Simulation summary

At the r2SCAN level, trigonal Ba6NiZn in No. 163 (remark: metallic, and in good metals electrons carry most of the heat) shows a Pugh's ratio B/G of 1.78, a longitudinal wave speed cL of 2.27 km/s, a shear-wave speed cs of 1.28 km/s, a vm of 1.43 km/s, a Debye temperature of 114 K and a minimum lattice thermal conductivity κ_min of 0.19 W/m-K.
According to r2SCAN, NbZn2 in Fd-3m (remark: metallic, and in good metals electrons carry most of the heat) has a Pugh's ratio B/G of 1.62, a longitudinal wave speed cL of 5.82 km/s, a shear-wave speed cs of 3.39 km/s, a vm of 3.76 km/s, a Debye temperature of 456 K and a minimum lattice thermal conductivity κ_min of 1.2 W/m-K.
At the r2SCAN level, orthorhombic SrCa6Sn3N2 in No. 65 (remark: metallic, and in good metals electrons carry most of the heat) shows a Pugh's ratio B/G of 1.25, a longitudinal wave speed cL of 5.08 km/s, a shear-wave speed cs of 3.16 km/s, a vm of 3.49 km/s, a Debye temperature of 356 K and a minimum lattice thermal conductivity κ_min of 0.75 W/m-K.
At the r2SCAN level, ZrRu2P2 in I4/mmm (remark: metallic, and in good metals electrons carry most of the heat) shows a Pugh's ratio B/G of 2.23, a longitudinal wave speed cL of 6.68 km/s, a shear-wave speed cs of 3.54 km/s, a vm of 3.95 km/s, a Debye temperature of 482 K and a minimum lattice thermal conductivity κ_min of 1.3 W/m-K.
According to r2SCAN, monoclinic SbP3O9 in No. 9 has a Pugh's ratio B/G of 2.06, a longitudinal wave speed cL of 4.84 km/s, a shear-wave speed cs of 2.63 km/s, a vm of 2.93 km/s, a Debye temperature of 355 K and a minimum lattice thermal conductivity κ_min of 0.93 W/m-K.
According to r2SCAN, LuAlO3 in Pnma has a Pugh's ratio B/G of 1.72, a longitudinal wave speed cL of 6.85 km/s, a shear-wave speed cs of 3.92 km/s, a vm of 4.35 km/s, a Debye temperature of 603 K and a minimum lattice thermal conductivity κ_min of 1.8 W/m-K.
According to r²SCAN+U, rhombohedral ZnTiMo(PO4)3 in No. 161 has a Pugh's ratio B/G of 3.16, a longitudinal wave speed cL of 7.31 km/s, a shear-wave speed cs of 3.45 km/s, a vm of 3.88 km/s, a Debye temperature of 497 K and a minimum lattice thermal conductivity κ_min of 1.5 W/m-K.
At the r2SCAN level, HfZrTiNi2Pd2As4 in Pm (remark: metallic, and in good metals electrons carry most of the heat) shows a Pugh's ratio B/G of 2.25, a longitudinal wave speed cL of 5.11 km/s, a shear-wave speed cs of 2.70 km/s, a vm of 3.01 km/s, a Debye temperature of 353 K and a minimum lattice thermal conductivity κ_min of 0.90 W/m-K.
At the r²SCAN+rVV10 level, trigonal ordered CrSe0.5S1.5 in No. 156 shows a Pugh's ratio B/G of 1.64, a longitudinal wave speed cL of 4.12 km/s, a shear-wave speed cs of 2.39 km/s, a vm of 2.65 km/s, a Debye temperature of 302 K and a minimum lattice thermal conductivity κ_min of 0.73 W/m-K.
According to r2SCAN, Y3Zr3Rh9Si2 in P-62m (remark: metallic, and in good metals electrons carry most of the heat) has a Pugh's ratio B/G of 2.35, a longitudinal wave speed cL of 5.47 km/s, a shear-wave speed cs of 2.85 km/s, a vm of 3.19 km/s, a Debye temperature of 367 K and a minimum lattice thermal conductivity κ_min of 0.93 W/m-K.
At the r²SCAN+rVV10 level, monoclinic Al2Te3 (dialuminum tritelluride) in No. 9 shows a Pugh's ratio B/G of 1.57, a longitudinal wave speed cL of 3.52 km/s, a shear-wave speed cs of 2.06 km/s, a vm of 2.29 km/s, a Debye temperature of 215 K and a minimum lattice thermal conductivity κ_min of 0.42 W/m-K.
According to r2SCAN, Ba2Pd4CuGa3 in P-4m2 (remark: metallic, and in good metals electrons carry most of the heat) has a Pugh's ratio B/G of 4.24, a longitudinal wave speed cL of 3.63 km/s, a shear-wave speed cs of 1.54 km/s, a vm of 1.74 km/s, a Debye temperature of 188 K and a minimum lattice thermal conductivity κ_min of 0.49 W/m-K.
At the r2SCAN level, tetragonal Mn6NiRh in No. 123 (remark: metallic, and in good metals electrons carry most of the heat) shows a Pugh's ratio B/G of 1.55, a longitudinal wave speed cL of 5.31 km/s, a shear-wave speed cs of 3.13 km/s, a vm of 3.46 km/s, a Debye temperature of 434 K and a minimum lattice thermal conductivity κ_min of 1.1 W/m-K.
According to r²SCAN+rVV10, triclinic C40H24F4N2O8Rh2 in No. 2 has a Pugh's ratio B/G of 2.33, a longitudinal wave speed cL of 3.12 km/s, a shear-wave speed cs of 1.63 km/s, a vm of 1.82 km/s, a Debye temperature of 239 K and a minimum lattice thermal conductivity κ_min of 0.69 W/m-K.
At the r2SCAN level, Ir2NiSi in I4/mcm (remark: metallic, and in good metals electrons carry most of the heat) shows a Pugh's ratio B/G of 2.57, a longitudinal wave speed cL of 5.27 km/s, a shear-wave speed cs of 2.67 km/s, a vm of 2.99 km/s, a Debye temperature of 379 K and a minimum lattice thermal conductivity κ_min of 1.1 W/m-K.
At the r2SCAN level, monoclinic Na6(PO4)2·H2O in No. 15 shows a Pugh's ratio B/G of 1.82, a longitudinal wave speed cL of 5.81 km/s, a shear-wave speed cs of 3.27 km/s, a vm of 3.64 km/s, a Debye temperature of 485 K and a minimum lattice thermal conductivity κ_min of 1.4 W/m-K.